Calculated properties

Q: What does r2SCAN give for the recoil ejection of HfF from the surface of rearranged form of amorphous HfO2 with F, then modified (O replaced by 2 F: 1.7 per nm²) (outward-normal kick to the whole HfF group, 5 Hf-O and 2 Hf-F bonds to the surface, Hf 3.35 Å below the highest atom, 1.19 nm² cell, 0 K) (remark: a learned potential made the glass)?
A: The mean length of its Hf-O bonds to the surface (before the kick) is 2.37 Å, the mean length of its Hf-F bonds to the surface (before the kick) is 2.15 Å, the Hf-F bond length within the group (before the kick) is 1.91 Å, the total Bader charge of the group (before the kick) is 2.00 e, the Bader charge of the kicked Hf (before the kick) is 2.69 e and the mean Bader charge of the F bonded to it (before the kick) is -0.73 e.